Computed values

According to HSE, an adatom of Sb on free-standing monolayer 2H-WSe2 has a most stable charge with Fermi level in mid gap of 0.00 e, a highest stable charge of 1 e and a lowest stable charge of 0.00 e.

According to rev-vdW-DF2, Mo-site W in free-standing 2H-MoS₂ single layer has a most stable charge with Fermi level in mid gap of 0.00 e.